DFT results

Crystal, Symmetry, System, experiment, Theory, Result
pentavanadium octasulfide, #10, nonmagnetic calculation, -, r²SCAN, average volume per atom 16.2 Å³ per atom
strontium chromate, #230, -, "SrCrO4 (monoclinic, P21/c): formation enthalpy -1435 kJ/mol", r²SCAN+rVV10, formation enthalpy -2.50 eV/atom
Nb4O19Sb4W, #9, -, -, r²SCAN, calculated band gap 2.15 eV
InVI3 (indium vanadium iodide), #63, -, -, "r²SCAN+U, without spin-orbit coupling, over all directions", CBM effective mass 4.37 m_e